First-principles data

| compound | symmetry | case | functional | Br LVM energy (lowest of 3 modes, fixed host) [meV] | second-lowest of the three local vibrational mode energies of Br (host atoms fixed) [meV] | vibrational quantum hν of Br in a rigid host (stiffest of three modes) [meV] |
|---|---|---|---|---|---|---|
| RhSi | Pnma | Br bound to the Rh vacancy, Br coordinated by 6 Si and 1 Rh | DFT (r2SCAN) | 22 | 24 | 25 |
| AuAl2 | Fm-3m | Br bound to the Au vacancy, Br adjacent to 8 Al | DFT (r2SCAN) | 9 | 9 | 9 |